{"compound": "pristine Al(111) after an uptake of 4.8 F atoms nm⁻²", "system": "recoil ejection of AlF from the surface, AlF with its shared ligands kicked outward normal to the surface, its Al bonded to 8 surface Al atoms and its F atoms making 1 bonds to surface Al, Al 4.36 Å under the uppermost atom, 0.83 nm², 0 K, one run at 5.486 eV recoil", "method": "r2SCAN molecular dynamics", "kinetic energy of the AlF along the normal (at 154.19 fs) [eV]": 0.48, "kinetic energy of the AlF along the normal (at 190.15 fs) [eV]": 0.42, "kinetic energy of the AlF along the normal (at 229.38 fs) [eV]": 0.31, "kinetic energy of the AlF along the normal (at 275.14 fs) [eV]": 0.26}